DFT results

* monoclinic Ag2K2S4Zr (space group C2, monoclinic), Zr_Ag (q = 0) defect (site 1 of 2), 36-atom cell: TM theoretical largest energy gap near the Fermi level 1.331 eV, theoretical energy separation between the highest filled and lowest empty states 0.205 eV
* PtCoO2 (space group R-3m): DFT (LDA) DOS within ~0.4 eV of EF 0.307 states/eV per atom
* trigonal Al2Mg2S3Te2 (space group P-3m1, trigonal), 2D sheet, 1 layer: sX-LDA CBM depth below vacuum 3.02 eV
* VTaCSe2, Br substituting for Se (next to 3 Ta) in a sheet, 5.56% Br: DFT-PBEsol DOS within ~0.4 eV of EF 0.295 states/eV per atom
* orthorhombic AuSiY (space group Pnma, orthorhombic), O_i (q = 0) defect, 24-atom cell: DFT-PBEsol displacement d_max of the most displaced host atom 0.275 angstrom
* orthorhombic AsGa3NP (space group Imm2, orthorhombic): PET-OMAD-S+D3(BJ) (machine-learned potential) lowest optical-branch frequency at the BZ center (negative for an imaginary mode) 73.02 cm-1
* hexagonal Ge3Ti5 (space group P6_3/mcm, hexagonal), Ta_Ge defect, 1 in 12: DFT-PBEsol substitutional energy 3.26 eV
* trigonal Co3FeNi8(10-10) slab (space group P-31m, trigonal), 11.0 Å film: DFT-PBEsol γ_surf 2.84 J m⁻²
* orthorhombic Co2GeNSr (space group Cmcm, orthorhombic), V_Co (q = 0) defect, 30-atom cell: DFT-r2SCAN (remark: doubtful: the cells may be in different spin or electronic states, so their differences needn't come from the stated change) DOS within ~0.4 eV of EF 0.474 states/eV per atom, near-EF spin polarization 3.03 %, net spin magnetization integrated over the cell 1.835 μ_B, maximum local spin moment 1.293 μ_B
* tetragonal Al2Ir2Mn3Ti (space group P-4m2, tetragonal), substitutional vanadium impurity at the titanium site, 1 in 4: DFT-PBEsol (remark: doubtful) unit-cell edge length a 4.160 angstrom, c lattice constant 5.886 angstrom, mean dopant-site bond length (CN = 8) 2.540 angstrom, lattice volume change on a per-atom basis -0.752 %
* ZnAl2SeTe3 (space group P1), Ga substituting for Al (site 2 of 2), 10% Ga: DFT-HSE06 unit-cell edge length a 5.944 angstrom, b lattice parameter 5.959 angstrom, c lattice constant 7.135 angstrom, mean dopant-site bond length (CN = 4) 2.590 angstrom, lattice volume change on a per-atom basis -0.036 %
* Ac4O4BrCl3 (space group I4mm): DFT-PBEsol (remark: doubtful) orientationally averaged effective hole mass (harmonic average) 1.486 m_0
* tetragonal CrIr3La2P4 (space group P-4m2, tetragonal), V_La (q = 0) defect, 30-atom cell: DFT-PBEsol (remark: not the ground state; doubtful) net spin magnetization integrated over the cell 5.741 μ_B
* Mo2S2SeTe, Br substituting for Se in a sheet, 1 in 6: r2SCAN+rVV10 theoretical largest energy gap near the Fermi level 0.959 eV, theoretical energy separation between the highest filled and lowest empty states 0.163 eV
* Pb5SnSe6 (space group P2/m): r2SCAN-L (remark: doubtful: it includes the strain energy of another functional's geometry) E_f -0.63 eV/atom
* orthorhombic GeMoZr(100) slab (space group Pnma, orthorhombic), 14.0 Å film: r2SCAN+rVV10 DOS within ~0.2 eV of EF 0.546 states/eV per atom